DFT results

HSE06 ΔSCF on r2SCAN+rVV10 geometries run on am-Al₂O₃ with a surface F concentration of 7.2 at./nm², surface O atom (bonded to 2 Al; 1.9 Å below the adsorbate-free surface's top heavy atom) beside intact adsorbed InMe3, surface coverage 0.90 nm⁻² (remark: its lab check passed, but had no case like this; one small patch, and a learned potential made the glass; the surface is metastable, as it has a lower form; at best metastable, as a reacted form is lower; a bond of the surface opens) finished: O 1s core-level binding energy (CLBE, from the surface's pre-adsorption vacuum level, aligned to one measured peak) = 536.15 eV, binding energy offset of the oxygen 1s photoemission peak from the substrate's own peak = -1.57 eV
r2SCAN+rVV10//rev-vdW-DF2 run on AlH(CH₃)Cl(a) → AlHCl(a) + CH₃(a), NiAl(110), Al/Ni termination (remark: the same calculation in rev-vdW-DF2 missed its lab check) finished: forward barrier Ea,fwd, referenced to the adsorbed reactant = 0.72 eV, transition-state energy referenced to the vapor-phase reactant = -1.55 eV
PBE0-D3(BJ)/SMD//B3LYP-D4 run on aqueous cleavage of the Si-H bond of Si(SiH3)(NH2)(OH)-H (a cluster model of silicon with nitrogen) by OH⁻, associative pathway, 3 additional explicit waters, etchant concentration 1 mol/L (remark: this method missed its lab check) finished: Δ‡G at 25 °C (greatest increase from the reactants or any preceding local minimum) = 49.2 kJ/mol, per-bond log10 TST rate (rate in s⁻¹) for 1 M etchant at T = 25 °C = 4.2
r²SCAN run on 4H-carborundum, Mo substituting for Si (Mo_Si), k configuration on the Si sublattice, M(q = +2) = 0 μ_B, M(q = +1) = 1 μ_B finished: generalized coordinate change ΔQ, charge states +2/+1 = 0.58 amu^½ Å, largest atomic displacement between the +2 and +1 charge states = 0.05 Å
r²SCAN run on amorphous InGaZnO_x (In/Ga/Zn molar ratio 1/3/2), O atom (bonded to 2 Ga and 1 Zn; 3.89 Å from the defect) at an O vacancy (charge 0; the missing O was bonded to 3 Ga; nearest metals Ga at 1.4 Å, Ga at 1.7 Å, Ga at 2.1 Å, Ga at 3.5 Å and Ga at 3.5 Å) (remark: not checked against measurements; a learned potential made the glass; with the core hole its sign may differ) finished: initial-state chemical shift of the O 1s binding energy from its mean in the defect-free film = -0.11 eV, O 1s binding energy shift in the initial-state approximation, relative to the same atom without the defect = 0.04 eV
transition-state theory on HSE06-D3(BJ)//r2SCAN+rVV10 run on otherwise H-covered Si0.75Ge0.25(001)-2×1, reaction Si2H6(g) → SiH3* + SiH3* (dissociative adsorption) at the two atoms of one dimer (bare Si and bare Si), 2.41 nm² cell (remark: r2SCAN+rVV10 missed its lab check on barriers; one random arrangement of the alloy) finished: log10(k/s⁻¹) from the adsorbed state at 800 °C = 10.5, log10(k/s⁻¹) from the adsorbed state at 1000 °C = 10.8
HSE06 on r2SCAN geometries run on indium monoarsenide (InAs) (F4̄3m, No. 216), Zr substituting for In at the (110) antiphase boundary, laterally displaced from the ideal structure, net charge +1 e (e > 0) (remark: not checked against measurements; the reference site may not be converged) finished: segregation energy at the site closest to the fault plane (negative = bound) = 0.800 eV, ΔE_seg (most favorable site near the fault, negative = segregation favored) = 0.014 eV
r2SCAN ΔSCF on r2SCAN+rVV10 geometries run on bare MgO(100) surface, F atom (bonded to 4 Mg of the surface) of reacted F2 (split into 2 × F (on Mg)), surface coverage 0.71 nm⁻² (remark: not checked against measurements; other products may be lower) finished: F 1s binding energy shift relative to F bonded to F in gas-phase F₂ = -6.91 eV, initial-state part of the F 1s XPS chemical shift relative to fluorine bonded to one neighboring fluorine in F₂ vapor = -4.59 eV, final-state effect on the fluorine 1s core-level shift from fluorine bonded to another F atom in an isolated F₂ molecule = -2.32 eV
HISS + transition-state theory with r2SCAN prefactors run on H at an interstitial site in amorphous In-Ga-Zn oxide (In:Ga:Zn = 2:2:1 at. ratio), 168-atom model no. 4 (remark: a learned potential made the glass; the activation energy is too high, to judge by measurements) finished: lg(D / cm² s⁻¹) at 100 °C for q = +1 = -20.3, lg(D / cm² s⁻¹) at 200 °C for q = +1 = -16.3, lg(D / cm² s⁻¹) at 300 °C for q = +1 = -13.7, lg(D / cm² s⁻¹) at 400 °C for q = +1 = -11.8
r2SCAN on r2SCAN+rVV10 geometries run on NH₂/NH-terminated β-Si₃N₄(0001) with 6.0 NH₂ nm⁻² and 6.0 NH nm⁻², adsorbed product of the step N-H* + AlEt3 → N-AlEt2* + C2H6, surface coverage 0.67 nm⁻² (remark: the product may have lower forms) finished: adsorbate-induced vacuum level shift relative to the adsorbate-free surface = 0.44 eV
harmonic transition-state theory on rev-vdW-DF2 run on Al(C₂H₅)₂F(a) → Al(C₂H₅)F(a) + C₂H₅(a), CoAl(110), Al/Co termination (remark: this method missed its lab check on barriers) finished: 200 °C forward rate constant, log10(k/s⁻¹) = 12.6, 300 °C forward rate constant, log10(k/s⁻¹) = 12.6, 400 °C forward rate constant, log10(k/s⁻¹) = 12.6, log10 of the reverse reaction rate per site in s⁻¹ at unit coverages and 300 °C = 8.3, reactive sticking coefficient at 300 °C (log10) = 0.0
rev-vdW-DF2//r2SCAN+rVV10 run on Si(100)(2×1) saturated with one NH₂/H pair per dimer (all NH₂ on one side of the row), reaction BuSH → SBu* + H* (by S-H scission, opening one of the surface's Si-Si bonds; BuSH = butanethiol), 1.18 nm² periodic slab model (remark: r2SCAN+rVV10 missed its lab check on barriers) finished: activation energy Ea referenced to the adsorbed state = 1.48 eV, transition-state energy relative to the separated reactants = 0.95 eV
LAK on r2SCAN geometries run on amorphous InGaZnO_x (In/Ga/Zn molar ratio 1/4/1), O atom (bonded to 2 In and 2 Zn; to 2 In and 1 Zn without the defect; 2.79 Å from the defect) at interstitial H (charge -1; as H on metal; nearest metals Ga at 1.6 Å, Zn at 2.5 Å, Ga at 2.7 Å, In at 2.9 Å and In at 3.3 Å) (remark: such values missed their lab check; a learned potential made the glass; usually not the lowest form at this charge; the sign means little, as η is near 1) finished: oxygen-17 quadrupolar coupling C_Q = -3.52 MHz
r²SCAN run on amorphous InGaZnO4 of low density (4.75 g/cm³), In atom (with a share of the trapped electrons; neighbours O at 2.13 and 2.42 Å; nearest metal Zn at 3.34 Å; 2.55 Å from the defect) at interstitial H (charge -1; as a hydroxyl; nearest metals Zn at 2.4 Å, In at 2.6 Å, In at 2.6 Å, In at 2.9 Å and Zn at 3.2 Å) (remark: not checked against measurements; a learned potential made the glass; it may ionize in a larger cell; metals trap two of the electrons, and in HSE06 such forms are almost never as stable as charge +1; without the cell's charged background, about 0.2 eV higher per unit of positive charge; with the core hole its sign may differ) finished: initial-state chemical shift of the In 1s binding energy from its mean in the defect-free film = -0.28 eV, In 1s binding energy shift in the initial-state approximation, relative to the same atom without the defect = -0.14 eV
transition-state theory with Eckart tunneling on PBE0-D3(BJ)//ωB97X-D3(BJ) run on gas-phase reaction Ru(C2H5)Cp(CO) + C6H5OH → RuH(OC6H5)(C2H5)Cp(CO), second reactant: a molecular model of a phenolic hydroxyl; surface modeled: an oxidised carbon mask, or a resist (remark: not checked against measurements) finished: log₁₀ of the rate coefficient in cm³ molecule⁻¹ s⁻¹ at 100 °C in the high-pressure limit = -27.3, log₁₀ of the rate coefficient in cm³ molecule⁻¹ s⁻¹ at 200 °C in the high-pressure limit = -25.0, log₁₀ of the rate coefficient in cm³ molecule⁻¹ s⁻¹ at 300 °C in the high-pressure limit = -23.4, log₁₀ of the rate coefficient in cm³ molecule⁻¹ s⁻¹ at 400 °C in the high-pressure limit = -22.2
B2GP-PLYP-D3(BJ)//ωB97X-D3(BJ) run on gas-phase dissociative ionization e⁻ + TeEtF → TeEt + F⁺ + 2 e⁻ (remark: not checked against measurements) finished: thermochemical threshold at 0 K = 20.88 eV